DFT results

* P6$_{3}$/mmc Mg(0001) covered by Fm$\bar{3}$m LaSb(100): r2SCAN+rVV10 work of separation 0.883 J m-2, shortest nearest-neighbour distance across the interface 2.87 Å, CPD -0.00353 eV